Simulation summary

| formula | space group | system | method | remark | result |
|---|---|---|---|---|---|
| MoS4W | Amm2 | mobile holes (h⁺) | r2SCAN+SOC | The undoped crystal's own electrons and holes change the coefficient by 10 μV/K or more up to 10¹⁸ per cm³ at 900 K, and the second set's often at heavier doping and lower temperature too. Those values hang on the gap, and on giving electrons and holes the same relaxation time. r2SCAN usually makes a gap too narrow. HSE06 gives these bands a gap of 1.49 eV | thermoelectric power at 900 K and a carrier density of 1e+18 cm⁻³ 554 μV K⁻¹; thermoelectric power at 900 K and a carrier density of 1e+19 cm⁻³ 406 μV K⁻¹; thermoelectric power at 900 K and a carrier density of 1e+20 cm⁻³ 217 μV K⁻¹; thermoelectric power at 900 K and a carrier density of 1e+21 cm⁻³ 84 μV K⁻¹ |
| BaCrF5 | P212121 | - | r2SCAN+U and HSE06 | - | 44 component of the elastic stiffness tensor in Voigt notation 25.9 GPa; 55 component of the elastic stiffness tensor in Voigt notation 24.0 GPa; 66 component of the elastic stiffness tensor in Voigt notation 38.1 GPa |
| Ba2MgS3 | Pnma | at a temperature of 600 K | r2SCAN+rVV10 | - | cutoff frequency for 50% of the phonon heat transport 40 cm^-1; cutoff frequency for 90% of the phonon heat transport 141 cm^-1 |
| Na2AgF4 | P21/c | - | r2SCAN | - | isochoric specific heat capacity (298 K) 0.678 J/(g K) |
| akimotoite (magnesium metasilicate) | R-3 | at a temperature of 300 K | r2SCAN | - | median mean free path of heat carriers 52 nm; median speed of heat-carrying phonons 5.8 km/s; median lifetime of heat-carrying phonons 7.4 ps |
| InLaOP | R-3m | - | r2SCAN | - | wavenumber of the highest-lying longitudinal polar phonon 521 cm^-1 |
| As2GdK3S8 | C2/c | - | r2SCAN+rVV10 | without LO-TO splitting | maximum zone-center phonon frequency (no LO-TO splitting) 456 cm^-1 |
| Ca3Se4Sr | Cmmm | at a temperature of 600 K | r2SCAN+rVV10 | - | lattice thermal conductivity (κl) along [100] 4.7 W/(m·K); lattice thermal conductivity along the b axis 4.2 W/(m·K); lattice thermal conductivity κl in the c direction 5.1 W/(m·K) |